Calculated properties

With DFT (PBEsol), we obtain for Nb incorporated on the Ti sublattice in Ir2Sn3Ti3 [P-62m, #189] (sublattice concentration 1/9) a substitution energy E_sub of 0.70 eV.
Calculations on BeHg3S4 [I-42m, #121] with DFT (PBEsol) yield a hole effective mass (harmonic mean over directions) of 0.164 m_0, a Voigt–Reuss–Hill shear modulus of 23.06 GPa, an isotropic Young's modulus in the Voigt–Reuss–Hill (VRH) scheme of 62.19 GPa, a single-crystal elastic constant C11 of 88.03 GPa and a single-crystal elastic constant C12 of 59.10 GPa.
With HISS, we obtain for the (110) surface of Ag2SnTiS4 [Pmn21] (10.5 Å film) a calculated band gap of 2.51 eV.
Calculations on the (110) surface of SrMg4 [I4/m] (20.3 Å film) with HSE06 hybrid DFT yield a WF of 3.73 eV.